Formula, Space group, Case, Functional, Remark, Energy of substitution [eV]
ordered PbSe0.625Te0.375, C2/m, "S_{Te} (site 1 of 2), substitution level 1/9", DFT-PBEsol, -, -0.21
MnPdCu4, F-43m, "Re_{Mn}, substitution level 1/4", DFT-PBEsol, -, 1.10
Ta3GaC, Cmcm, "Mo_{Ta} (15-fold site), substitution level 1/18", GAM, doubtful: it includes the strain energy of another functional's geometry, 0.56
Mo3Al2C, P4_132, "Hg_{Al}, substitution level 1/8", r2SCAN+SOC, -, 0.93
Ru3CuAl4, Pmmm, "Pb_{Al} (next to 6 Al and 8 Ru), substitution level 1/16", PET-MAD-S 1.6 (machine-learned potential), -, 3.34
GeSi11, C222, "As_{Ge}, substitution level 1/4", DFT-PBEsol, -, 0.30
monoclinic K2Na2ThO4, "C2/m, No. 12", "Rb-on-K substitution, 1 out of 6", SevenNet-l3i5+D3(BJ) (machine-learned potential), -, 0.20
TiSn2S2Se4, P-3m1, "I_{Se} (next to 3 Ti), substitution level 1/16", r2SCAN+D3(BJ), doubtful, -0.16
Ru4Ir, R-3m, "Cu_{Ir}, substitution level 1/7", DFT-r2SCAN, -, 0.74
ordered InP0.125As0.875, Pmm2, "Si_{As} (site 5 of 5), substitution level 1/14", DFT-HSE06, doubtful: it includes the strain energy of another functional's geometry, 2.03
Sr5Ge3, I4/mcm, "Ga_{Ge} (8-fold site), substitution level 1/12", DFT-HSE06, doubtful: it includes the strain energy of another functional's geometry, 0.99
Ca4IrO6, R-3c, "Mo substituting for Ir, 1 in 4", DFT-HSE06, doubtful: it includes the strain energy of another functional's geometry, -4.27